Simulation summary

With SCAN+rVV10, we obtain for orthorhombic C2 Ge1 Pb5 (space group #25) a formation energy from the elements of 0.90 eV per atom.
With SCAN, we obtain for trigonal Al3 In1 N6 Sc2 (space group #164) (remark: doubtful: it includes the strain energy of another functional's geometry) a formation energy from the elements of -1.34 eV per atom.
With r²SCAN+D3(BJ), we obtain for rhombohedral As1 Ca1 Cl1 Mg1 (space group #166) a formation energy from the elements of -1.75 eV per atom.
With PBEsol, we obtain for tetragonal Ru3 V2 (space group #139) a formation energy from the elements of -0.15 eV per atom.
With PBEsol, we obtain for tetragonal Cs1 I2 Na1 (space group #129) a formation energy from the elements of -1.51 eV per atom.
Calculations on orthorhombic Co2 Cs1 O4 Rb3 (space group #38) with r²SCAN+rVV10 (remark: doubtful: it includes the strain energy of another functional's geometry) yield a formation energy from the elements of -1.32 eV per atom.
With LDA, we obtain for tetragonal Mg4 Sb1 Sn1 (space group #123) a formation energy from the elements of -0.23 eV per atom.
Calculations on orthorhombic Al1 As2 In3 P2 (space group #42) with PET-OMAD-S (machine-learned potential) yield a formation energy from the elements of -0.27 eV per atom.